DFT results

Q: What does HSE06 at r²SCAN's lattice give for C on O's site next to Ca on Hf's site in monoclinic HfO2 (P21/c) (charge +2, at a 3-fold site of O, C1 symmetry, local vibrational mode: the highest of 2, mainly a stretch of O-C) (remark: its lab check passed, but had no case like this)?
A: The harm. freq. is 1371 1/cm.

Q: What does r²SCAN+rVV10 give for the band of the symmetric Si-B stretch of BH2 bonded to two Si (mixed with the motion of the slab's own bonds; one mode per cell) at the reacting site after the step B2H6(g) → BH3* + BH3(g) (at the two atoms of one dimer (bare Si and bare Si)) on otherwise H-covered Si(001)-2×1 (2.4 nm² cell) (remark: the product may have lower forms)?
A: The harm. freq. is 599 1/cm.

Task: estimate the r²SCAN result for interstitial C in β-Si3N4 (P63/m) (charge +3, Cs symmetry, local vibrational mode: the 3rd highest of 3, in a phonon gap) (remark: its lab check passed, but had no case like this; may lie within the host's longitudinal optical band).
Answer: harm. freq. 763 1/cm and harmonic LVM frequency (defect carbon as ¹³C instead of ¹²C) 759 1/cm

Q: What does rev-vdW-DF2 give for the band of the symmetric C-H stretch of CH2 bonded to C and Si (one mode per cell) at the reacting site after the step O-H* + Si(nPr)(OMe)3 → O-Si(nPr)(OMe)2* + MeOH on a-SiO2 (4.1 OH/nm²) (1.5 nm² cell) (remark: such values missed their lab check in r2SCAN+rVV10; one small patch, and a learned potential made the glass; the product may have lower forms)?
A: The harm. freq. is 2911 1/cm.

Q: What does GGA-PBEsol give for the band of the bend of NH bonded to three Al (the lower in wavenumber of 2 such; one mode per cell) at the reacting site before the step N-H* + MoO2Cl2 → N-MoO2Cl* + HCl on AlN(10-10) with 1 ML NH2 atop surface Al and 1 ML H atop surface N (one per site) (0.9 nm² cell)?
A: The harm. freq. is 939 1/cm.

Task: estimate the r²SCAN result for Cl on C's site next to interstitial N in 4H-SiC (P63mc) (4H polytype, charge 0, Cs symmetry, further mode above the host's phonon bands: the only one, largest on a C with 4 Si as neighbours).
Answer: harm. freq. 1050 1/cm